DFT results

Al2Ba5Ge7 (C2/m, No. 12)
functional: DFT-r2SCAN
C44: 30.1 GPa
C55: 29.6 GPa
C66: 26.1 GPa
C15: 1.6 GPa
C25: 0.9 GPa
C35: -1.5 GPa